DFT results

We ran r2SCAN on a (001) slab of CaIrGe3 (I4mm, no. 107) (outermost layer a half layer of Ca, subsurface Ge) and found that its work function is 3.32 eV.
When the (100) surface of Mn3GeC (Pm-3m) (ending in MnGe over Mn2C) is calculated with r2SCAN, the work function is 4.04 eV.
When a Ga vacancy in calcium thiogallate (CaGa2S4) (Fddd, no. 70) (Wyckoff position 32h (0.09, 0.3, 0.25), at the chemical potential limit most favourable to the defect) is calculated with r2SCAN with HSE06 band edges (remark: further charges may be stable), the E_f(q = +3, EF = E_VBM) is -0.47 eV, the E_f(q = +2, EF = E_VBM) is 0.25 eV, the E_f(q = +1, EF = E_VBM) is 0.80 eV, the E_f(q = 0, EF = E_VBM) is 2.70 eV, the E_f(q = -1, EF = E_VBM) is 4.11 eV and the E_f(q = -2, EF = E_VBM) is 5.87 eV.
When the (101) surface of RbMnF4·H2O (C2/c) (ending in H (out of FH) over Rb, F (out of FH) and O) is calculated with r2SCAN+U, the γ_surf is 0.38 J m⁻².
We ran HSE06 on Hf vacancy in MgHfMoO6 (P42nm) (remark: further charges may be stable) and found that its (4-/+) charge transition level above the VBM is 1.22 eV and its (4-/+) charge transition level below the CBM is 1.86 eV.
We ran r2SCAN with HSE06 band edges on interstitial Cu in InF3 (R-3c) (remark: further charges may be stable) and found that its 300 K emission peak width (FWHM) for capture of a VBM hole by the +1 charge state is 0.79 eV.
When Au migration by the interstitial mechanism in HfO2 (polar orthorhombic, charge -1) is calculated with HSE06 (remark: In r2SCAN a form with the displaced host atom further from the guest, or the host further rearranged, lies up to 0.1 eV below the lowest compact form; this method missed its lab check), the Em along [0 0 1] is 1.30 eV.
When Cu on Al's site in CuAl3As2Se2 (P-4m2) (site 1d at 0 0 0.5, in the growth that favours it most) is calculated with r2SCAN with HSE06 band edges (remark: further charges may be stable), the E_f(q = -2, EF = E_VBM) is 2.68 eV.
When In at the Cd position in CdGaON (Pca21, no. 29) is calculated with HSE06, the (0/+) charge transition level above the VBM is 1.63 eV and the (0/+) charge transition level below the CBM is 0.02 eV.
When a W–Al defect pair (W_{Hf}–Al_{Hf}) in ordered Hf0.5Zr0.5O2 (Pc, no. 7) (ordered arrangement of the alloy atoms) is calculated with HSE06, the binding energy Eb (Fermi level in the middle of the gap, positive means attraction) is 0.75 eV and the binding energy Eb (neutral defects, positive means attraction) is 2.85 eV.
When the (001) surface of HfP2 (Pnma) (ending in P over Hf) is calculated with r2SCAN, the work function is 4.01 eV.
We ran r2SCAN+rVV10 on a (110) slab of Ba4TeSe2S (Imma, no. 74) (outermost layer Ba4TeSe2S, subsurface Ba4TeSe2S) and found that its γ_surf is 0.40 J m⁻².